Calculated properties

Calculations on a free-standing (-111) slab of monoclinic (P21/c) ZrO2 with 6 cation layers (clean surfaces, 1 Be substituting for Zr and 1 O vacancy per 44 Å² cell, dopants in the surface cation layer) with r2SCAN+rVV10 (remark: this method missed its lab check) yield an energy change on moving Be from the film's middle to the site, negative if favorable of -2.121 eV per Be.